At the PBE0-D3(BJ) level, the gas-phase reaction LaCp3(NCMe) → LaCp3 + MeCN (NCMe: acetonitrile) (remark: not checked against measurements) shows a ΔH_diss(298 K) of the bond of 63.0 kJ/mol and an entropy change of the reaction at 298 K and 1 bar of 131 J/(mol K).
According to r²SCAN+rVV10, wurtzite ZnO doped with 58.3% Mg on the cation sites (stress-free, one quasi-random Mg28Zn20O48 cell) has an effective coordination number of Mg of 4.0, an average bond length of Mg of 1.964 Å, an effective coordination number of Zn of 4.0, an average bond length of Zn of 1.975 Å, an effective coordination number of O of 4.0 and an average bond length of O of 1.968 Å.
At the r²SCAN-D4//ωB97X-D3(BJ) level, MoCl3⁺ formation from gas-phase MoOCl3 (e⁻ + MoOCl3 → MoCl3⁺ + O + 2e⁻) (remark: not checked against measurements) shows a thermodynamic threshold (T = 0 K) of 15.07 eV.
At the transition-state theory on optB88-vdW//r²SCAN+rVV10 level, the reaction HfCp(NMe2)3 → C11H22HfN3* + H* (by C-H scission; HfCp(NMe2)3 = (cyclopentadienyl)tris(dimethylamido)hafnium) at a full inhibitor layer of methanesulfonic acid (bound by MeSO3H → CH3SO3* + ½ H2; 5.7 per nm²) on bare Ru(0001) (1.57 nm² cell, gas at 10 Pa) (remark: not checked against measurements; a higher saddle may lie on the way; a product has no bond to the surface, and might desorb; an inhibitor lifts off the surface, over an unknown barrier; includes a rearrangement of the surface; the inhibitors move aside, over an unknown barrier; with estimated vibrations) shows a lg(k_rev/s⁻¹), T = 250 °C of 0.9.
At the HSE06 level, an O vacancy with one H inside, in amorphous InGaO (cation ratio In:Ga = 3:1) (mean over 3 sites with 1 In + 2 Ga around the site, Fermi level at the conduction band minimum, against ½O2 and ½H2) (remark: a learned potential made the glass; not checked against measurements) shows a formation energy in charge state +1 of 3.02 eV.
According to RPBE//rev-vdW-DF2, AlCpCl2 adsorbed on Al-terminated RuAl(100) (remark: the same calculation in rev-vdW-DF2 missed its lab check on binding energies) has a harmonic Gibbs free energy of adsorption at 10 Pa and 200 °C of 0.13 eV, a harmonic Gibbs free energy of adsorption at 10 Pa and 300 °C of 0.41 eV and a harmonic Gibbs free energy of adsorption at 10 Pa and 400 °C of 0.69 eV.
At the ωB97M-V//ωB97X-D3(BJ) level, gaseous OsMe3⁺ (triplet, cation of: trimethylosmium) (remark: the singlet is spin-contaminated, so the true gap is probably about twice this) shows a singlet–triplet electronic energy gap (E_S − E_T) of 0.33 eV.
According to HSE06, Al replacing Si in hafnon (hafnium(IV) silicate) (charge +1, spin 1, about C2 symmetry, nucleus: Hf with 8 O at 2.05 to 2.29 Å, 2.19 Å from the atom with the most spin, mean of 2 alike) (remark: a lower, rearranged state exists; the isotropic part lacks core polarization) has a ¹⁷⁷Hf HFC principal value A_ii (lowest in magnitude) of -6.67 MHz, a ¹⁷⁷Hf HFC principal value A_ii (second largest in magnitude) of -6.86 MHz and a ¹⁷⁷Hf HFC principal value A_ii (greatest in magnitude) of -7.87 MHz.
At the ωB97M-V//ωB97X-D3(BJ) level, ligand exchange between TiCl4 and SiH3N(CH3)2 to give Ti(N(CH3)2)Cl3 and SiH3Cl in the gas phase (remark: not checked against measurements) shows a singlet TS enthalpy relative to isolated reactants (T = 298 K) of 31.2 kJ/mol.
According to rev-vdW-DF2//PBE0-D3(BJ), the gas-phase reaction SiCl3OCH3 → SiCl3O + CH3 (remark: not checked against measurements) has a reaction enthalpy at 298 K of 401.1 kJ/mol.
At the HSE06 on r²SCAN geometries level, an In atom (neighbours O at 2.12, 2.15, 2.16 and 2.25 Å; H at 1.86 Å; nearest metal Zn at 2.97 Å; 1.86 Å from the defect) at an O vacancy holding one H (charge +1; as H on metal; the missing O was bonded to 2 In and 1 Zn; nearest metals In at 2.0 Å, In at 2.1 Å, Zn at 2.2 Å, Zn at 3.1 Å and Ga at 3.2 Å) in low-density a-InGaZnO4 model with ρ = 5.24 g·cm⁻³ (remark: such values missed their lab check, which had only other elements; a learned potential made the glass) shows a ¹¹⁵In NQCC (C_Q) of 230 MHz and an asymmetry parameter of the nuclear quadrupole interaction of 0.18.
According to ωB97M-V//ωB97X-D3(BJ), the gas-phase ion-pair formation e⁻ + PCl2(OEt) → PCl(OEt)⁺ + Cl⁻ + e⁻ (remark: not checked against measurements) has a thermodynamic threshold (T = 0 K) of 7.29 eV.